## AlW3NbN5 (P3m1, No. 156)
MACE-MPA-0 (machine-learned potential) results
remark: without LO-TO splitting
ω_max(Γ): 646 cm-1

## SiSn (F-43m), +1% uniaxial strain along [111]
DFT (PBE) results
directionally averaged hole effective mass (harmonic mean): 0.052 m_0
energy relative to the unstrained structure: 0.934 meV per atom
uniaxial stress (+ tensile, − compressive): 1.073 GPa

## cubic hafnium oxide (Fm-3m, No. 225), at 3 GPa
GW (G₀W₀@PBEsol) results
computed lowest direct bandgap: 5.381 eV
observed: HfO2 (phase not stated) at ambient pressure: smallest direct gap 5.9 eV

## Cs3Cl2Br (Immm, No. 71), -2.4% uniaxial strain along [100]
vdW-DF-cx results
remark: doubtful
directionally averaged hole effective mass (harmonic mean): 1.637 m_0